Formula	Symmetry	System	Method	Computed surface band gap [eV]
(100)-oriented Gd₂S₅U surface	Pnma	terminated by half a plane of S over U	DFT (r2SCAN)	0.25
yttrium oxytungstate (Y₂WO₆)	P2₁2₁2₁	(010) slab, terminated by half a plane of Y over 4 O, 3 O, YO, Y, 3 O, W₂O, W₂O, 3 O, Y, YO, 3 O, 4 O, 4 Y and 4 O	DFT (r2SCAN)	3.46
(101)-oriented CsMo₂O₈Y surface	P2/c	terminated by O over O and 2 O	DFT (r2SCAN)	3.65
β-ReCl4	P2/c	(011) surface, ending in Cl over Cl, Cl and Cl	r²SCAN+rVV10	1.39
strontium titanium oxide (SrTiO₃)	R3̄c	(101̄4) slab, terminated by O over SrTiO	DFT (r2SCAN)	2.32
(110)-oriented F₆H₈InN₂Na surface	Fm3̄m	terminated by 2 F over 2 H	DFT (r2SCAN)	5.52
(101̄)-oriented AgMnO₈P₂ surface	C2/m	terminated by O over O and 2 O	DFT (r2SCAN)	0.19
Sr5Bi2O2	P4/mmm	(001) surface, ending in half a plane of Bi over 2 Sr	r²SCAN+rVV10	0.50
(011̄2)-oriented 1:2 ordered perovskite barium nickel niobate surface	-	terminated by half a plane of O over Ba	r²SCAN+U	3.35
magnesium methanide (Mg₂C)	Fm3̄m	(110) slab, terminated by half a plane of Mg₂C over Mg₂C	DFT (r2SCAN)	0.72
ZrVO4	I41/a	(101) surface, ending in ZrO over O	r²SCAN+U	0.46
(110)-oriented M-yttrium orthotantalate surface	-	terminated by YO over O	DFT (r2SCAN)	4.55